Calculated properties

- monoclinic AsGa3P2 in Cm: PBEsol+D3(BJ) (remark: doubtful: it includes the strain energy of another functional's geometry) formation energy -0.32 eV per atom
- monoclinic GePdPtSi in Pm: PBEsol formation energy -0.60 eV per atom